Calculations on the gas-phase oxidative addition Ru(PhEt) + HI → RuH(PhEt)I (PhEt: ethylbenzene) with PW6B95-D3(BJ)//ωB97X-D3(BJ) (ωB97X-V for some structures) (remark: the same calculation in ωB97M-V missed its lab check on transition metals' reaction enthalpies) yield a ΔH_rxn at 298 K of -267.0 kJ mol⁻¹. With ωB97M(2)//PBE0-D3(BJ), we obtain for the gas-phase reaction In(OEt)3 + H2S → In(OEt)2(SH) + EtOH (remark: not checked against measurements) an enthalpy of reaction at 298 K of -58.6 kJ mol⁻¹. With PBE0-D3(BJ)//ωB97X-D3(BJ), we obtain for the homogeneous gas reaction in which MoOCl4 and AlH3 swap ligands to yield MoH(O)Cl3 and AlH2Cl (remark: not checked against measurements) a ΔH_rxn at 298 K of -109.5 kJ mol⁻¹. Calculations on the gas-phase reaction SiBr2I2 → SiBr2 + I2 with ωB97M-V//PBE0-D3(BJ) in PySCF (remark: not checked against measurements) yield an enthalpy of reaction at 298 K of 273.4 kJ mol⁻¹. With ωB97M-V//PBE0-D3(BJ), we obtain for the gas-phase reaction BCl2(OEt) → BHCl2 + MeCHO (remark: not checked against measurements) an enthalpy of reaction at 298 K of 201.4 kJ mol⁻¹, a ΔG_rxn at 298 K and 1 bar of 151 kJ mol⁻¹, a ΔG_rxn at 500 K and 1 bar of 116 kJ mol⁻¹ and a ΔG_rxn at 700 K and 1 bar of 81 kJ mol⁻¹. With ωB97M-V//PBE0-D3(BJ), we obtain for the gas-phase reaction SbH2(SMe) → SbH + MeSH (remark: not checked against measurements) an enthalpy of reaction at 298 K of 128.8 kJ mol⁻¹, a ΔG_rxn at 298 K and 1 bar of 87 kJ mol⁻¹, a ΔG_rxn at 500 K and 1 bar of 58 kJ mol⁻¹ and a ΔG_rxn at 700 K and 1 bar of 30 kJ mol⁻¹. With r2SCAN-D4//PBE0-D3(BJ), we obtain for the gas-phase reaction CH3CH(CH3)NCCHNC(CH3)CH3 → CH3C(CH3)NCH + CH3CH(CH3)NC (remark: not checked against measurements) an enthalpy of reaction at 298 K of 195.7 kJ mol⁻¹. Calculations on the gas-phase reaction InH2(NEt2) → InH2(NHEt) + C2H4 with ωB97M-V//PBE0-D3(BJ) (remark: not checked against measurements) yield an enthalpy of reaction at 298 K of 72.6 kJ mol⁻¹, a ΔG_rxn at 298 K and 1 bar of 23 kJ mol⁻¹, a ΔG_rxn at 500 K and 1 bar of -11 kJ mol⁻¹ and a ΔG_rxn at 700 K and 1 bar of -46 kJ mol⁻¹. Calculations on the gas-phase reaction BH2Br → BH + HBr with RPBE//PBE0-D3(BJ) (remark: not checked against measurements) yield an enthalpy of reaction at 298 K of 426.8 kJ mol⁻¹. With ωB97M-V//PBE0-D3(BJ), we obtain for the gas-phase reaction ZrCp2(OtBu)2 → ZrCp2(OH)(OtBu) + Me2C=CH2 (remark: not checked against measurements) an enthalpy of reaction at 298 K of 74.1 kJ mol⁻¹, a ΔG_rxn at 298 K and 1 bar of 18 kJ mol⁻¹, a ΔG_rxn at 500 K and 1 bar of -23 kJ mol⁻¹ and a ΔG_rxn at 700 K and 1 bar of -64 kJ mol⁻¹. Calculations on the gas-phase reaction Al(NEt2)3 + H2O → Al(NEt2)2(OH) + HNEt2 with PBE0-D3(BJ) (remark: not checked against measurements) yield an enthalpy of reaction at 298 K of -48.7 kJ mol⁻¹ and a molar reaction entropy Δ_rS_m at 298 K and 1 bar of 46 J/(mol K). Calculations on the gas-phase reaction ScEt3 + H2O → ScEt2(OH) + C2H6 with ωB97M-V//PBE0-D3(BJ) (remark: not checked against measurements) yield an enthalpy of reaction at 298 K of -197.1 kJ mol⁻¹, a ΔG_rxn at 298 K and 1 bar of -197 kJ mol⁻¹, a ΔG_rxn at 500 K and 1 bar of -198 kJ mol⁻¹ and a ΔG_rxn at 700 K and 1 bar of -199 kJ mol⁻¹.